monolayer In2Se2Te in the α-In2Se3 structure with atomic sequence Se–In–Se–In–Te from bottom to top (relative to polar (tetrahedral site at bottom), AbCaB stacking with both metal sites octahedral and the middle anion centred, polar lattice) was studied in HSE06 on r²SCAN+rVV10 geometries (remark: not checked against measurements), where its energy relative to the polar phase equals 320.85 meV per 5-atom cell.
1L Ga2SeTe2 (α-In2Se3 prototype, bottom→top Te-Ga-Se-Ga-Te) (in a form that is polar, but stacked as AbBaC, on the polar form's lattice) was studied in LDA (remark: not checked against measurements; the gap closes away from the polar form, so it's sensitive to the k-mesh), where its energy relative to the polar phase equals 26.21 meV per 5-atom cell.
Within LDA, α-In2Se3-type AlInSeTe2 monolayer, atomic planes Te/Al/Se/In/Te from bottom to top (E(reversed) − E(polar, fourfold metal below), reversed form on its own relaxed lattice) (remark: not checked against measurements; the gap closes away from the polar form, so it's sensitive to the k-mesh) is found to have an energy relative to the polar phase of 95.77 meV per 5-atom cell.
Within r2SCAN, α-In2Se3-type monolayer In2SSe2 (S-In-Se-In-Se, bottom to top) (AbBaC stacking (polar), lattice optimized for this stacking, energy zero at the polar form with the 4-fold metal below) (remark: not checked against measurements) is found to have an energy relative to the polar phase of 2.88 meV per 5-atom cell.
an α-In2Se3-type monolayer of In2Te3 (in a form that is polar, but stacked as AbBaC, on the polar form's lattice) was studied in LDA (remark: not checked against measurements; the gap closes away from the polar form, so it's sensitive to the k-mesh), where its energy relative to the polar phase equals 16.84 meV per 5-atom cell.
α-In2Se3-type monolayer Al2SSe2 (S-Al-Se-Al-Se, bottom to top) (relative to polar (tetrahedral site at bottom), AbCaB stacking with both metal sites octahedral and the middle anion centred, polar lattice) was studied in PBEsol (remark: not checked against measurements), where its energy relative to the polar phase equals 59.07 meV per 5-atom cell.
an α-In2Se3-type monolayer of AlGaSe3 (Se-Al-Se-Ga-Se from the bottom) (the polar form is the one with its fourfold metal below, lowest form kept from a search in a 1×1 cell, on the polar form's lattice, space group P3m1) was studied in r²SCAN+rVV10 (remark: not checked against measurements; only roughly relaxed, and may have returned to the polar or another known form), where its energy relative to the polar phase equals -321.00 meV per 5-atom cell, its magnitude of the potential step across it equals 1.73 V and its separation of the two outermost atomic planes equals 6.21 Å.
Within PBEsol, 1L Ga2SSe2 (α-In2Se3 prototype, bottom→top Se-Ga-S-Ga-Se) (sixfold-coordinated metals with the central anion layer centred (AbCaB stacking), FE lattice constants) (remark: not checked against measurements) is found to have an energy relative to the polar phase of 505.40 meV per 5-atom cell.